Q: What does DFT (r2SCAN) give for an O atom (bonded to 3 In and 1 Zn; 3.99 Å from the defect) at interstitial H (charge -1; as H on metal; nearest metals In at 1.9 Å, In at 1.9 Å, In at 3.2 Å, In at 3.2 Å and In at 3.5 Å) in amorphous indium zinc oxide with an atomic In:Zn ratio of 5:1 (remark: such values missed their lab check; a learned potential made the glass; usually not the lowest form at this charge; includes a lasting rearrangement of the glass; the sign means little, as η is near 1)?
A: The ¹⁷O quadrupole coupling C_Q (eQV_zz/h) is 0.99 MHz and the asymmetry parameter η of the electric field gradient tensor is 0.94.

Task: estimate the r2SCAN+rVV10 result for a-SiO2 with free OH groups (restructured, HF uptake of 5.5 molecules nm⁻²) (1.45 nm² cell) (remark: a rebuilt layer, which a real surface needn't reach; one patch of a glass that a learned potential made).
Answer: mean net Bader charge before modification, lifted surface O atoms bonded to 2 added H atoms -1.67 e and mean Bader charge of lifted surface O bonded to 2 H from the added atoms, after modification -1.22 e

Q: What does DFT (r2SCAN) give for a Ga atom (bonded to 4 O; 2.89 Å from the defect) at interstitial H (charge +1; as a hydroxyl; nearest metals In at 2.6 Å, Zn at 2.7 Å, In at 2.8 Å, In at 2.8 Å and Ga at 2.9 Å) in amorphous In-Ga-Zn oxide (In:Ga:Zn = 5:1:6) (remark: not checked against measurements; a learned potential made the glass; without the cell's charged background, about 0.2 eV higher per unit of positive charge; with the core hole its sign may differ)?
A: The Ga 1s XPS binding energy shift (initial-state approximation) referenced to the mean of all Ga sites in the defect-free film is -0.15 eV and the defect-induced initial-state shift in the Ga 1s binding energy of the same atom is -0.01 eV.

Task: estimate the DFT (r2SCAN) result for the N_O–Mg_Zr pair in monoclinic zirconia (in its lowest form at each charge) (remark: the supercell may bias an open shell's anisotropy; not checked against measurements).
Answer: lowest principal value of the force dipole tensor at defect charge q = +2, Fermi level at the top of the valence band (positive when it dilates the crystal) 1.7 eV, P2 (principal elastic dipole components ordered P1 ≤ P2 ≤ P3, positive = expansive), q = +2, EF = E_VBM 7.3 eV and P1 in the +2 charge state for EF = Ev (elastic dipole principal values ordered P1 ≥ P2 ≥ P3, positive for dilatation of the crystal) 9.2 eV

Task: estimate the PBE0-D3(BJ)//ωB97X-D3(BJ) result for an intermediate of the gas-phase ligand exchange WHF5 + BH3 → WH2F4 + BH2F (singlet, with both the old and the new bonds) (remark: not checked against measurements).
Answer: ΔH_298 with respect to the isolated reactants -113.2 kJ mol⁻¹

Task: estimate the ωB97X-D3(BJ) result for the gas-phase protonolysis TS for WOFI3 + HI → WOI4 + HF (singlet path).
Answer: r_H–F (forming bond) 1.42 Å and Mayer bond order of the developing hydrogen–fluorine bond 0.18

Task: estimate the r2SCAN+rVV10 result for a C atom (in C2H5; bonded to 3 H and C, and to Al of the surface) of reacted ZnEt2 (split into C2H5Zn (on F) and C2H5 (on Al)) on AlN(0001) with 75% F coverage relative to the top-layer Al sites (coverage 1.00 per nm²) (remark: the slab has an unscreened polarization field; other products may be lower).
Answer: minimum C–H bond length 1.09 Å, maximum bond distance r_max(C–H) 1.11 Å, C–C bond length 1.54 Å, adsorbate–surface C–Al bond length 2.36 Å and z coordinate relative to the highest non-hydrogen atom of the slab without adsorbate 0.4 Å

Task: estimate the r2SCAN molecular dynamics result for the recoil ejection of O from the surface of bare Cu2O(111) (kick along the outward normal to the O atom, which has 4 O-Cu bonds to the surface and lies 1.14 Å below the highest atom, 1.24 nm² cell at 0 K, one trajectory after a recoil of 7.456 eV).
Answer: O height change z(65.62 fs) − z(0) 3.52 Å and O height change z(86.62 fs) − z(0) 4.02 Å

Task: estimate the HISS result for a vacancy of O in alpha-SnO [P4/nmm] (net spin 1 μB at charge +1 and 0 μB at charge 0) (remark: one charge is never the lowest (negative U); this method missed its lab check).
Answer: trap level Et − Ev (0/+) 0.29 eV and trap depth Ec − Et (0/+) 0.65 eV

Q: What does r2SCAN + T-matrix and Boltzmann transport give for the Au_Ga defect in β-gallium oxide (octahedral Ga site, neutral, 1e20 defects/cm³, averaged over directions) (remark: this method missed its lab check; probably a little high, from the phonon mesh)?
A: The decrease in the lattice contribution to the thermal conductivity at 300 K is 22 % and the 1/κ_defective − 1/κ_pristine at 300 K is 15 m K/kW.

Task: estimate the rev-vdW-DF2 result for an ordered monolayer of the silanetriol C6H8O3Si (O-H* + R-Si(OH)3 → O-Si(OH)2R* + H2O, R = phenyl) on hydroxylated rutile SnO2(110), with 4.7 terminal OH and 4.7 bridging OH per nm² (3.11 molecules per nm², 2 per cell) (remark: this kind of calculation missed its lab check; sensitive to the slab's thickness; the silanes aren't cross-linked; includes a rearrangement of the surface).
Answer: SAM thickness (uncoated surface's top atom to molecules' top atom, H atoms excluded) 4.6 Å

Q: What does rev-vdW-DF2//r2SCAN+rVV10 give for the reaction N-H* + Si2H6 → N-SiH2(SiH3)* + H2 (first ligand exchange) on (0001) face of β-Si3N4 bearing 6.0 NH2 and 6.0 NH per 100 Å² (1.50 nm² cell) (remark: not checked against measurements)?
A: The adsorption energy E_ads of the reactant (negative = exothermic) is -0.29 eV, the energy of reaction ΔEr (reactants and products both separated) is -0.65 eV, the reaction energy from isolated reactants to adsorbed products (before desorption) is -0.71 eV and the ΔE for desorption of the volatile product is 0.06 eV.